DFT results

amorphous SiO2 with 4.1 OH per nm², etch step (*O)3SiF + COF2(g) → (*O)2SiF2 + *OCOF (COF2 breaking the Si-O back bond), at the Si that starts bonded to F at 1.58, O at 1.60, O at 1.61 and O at 1.63 Å, whose 1.63 Å bond breaks, 1.45 nm² cell
functional: r²SCAN+rVV10
remark: one patch of a glass that a learned potential made; one site of one small amorphous model; the reference surface relaxed to a lower form; the surface is metastable, as it has a lower form
equilibrium length of the product's new Si-F bond: 1.58 angstrom
equilibrium length of the product's new O-C bond: 1.32 angstrom

dimer-reconstructed Si(100)-(2×1) surface with each dimer atom capped by one F, etch step (*Si)2SiF2 + F2(g) → (*Si)SiF3 + *SiF (F2 breaking the Si-Si back bond; once the site has reacted with 1 F2), 1.18 nm² cell
functional: r²SCAN+rVV10
length of the new Si-F bond in the product (shorter of two): 1.60 Å
length of the new Si-F bond in the product (longer of two): 1.65 Å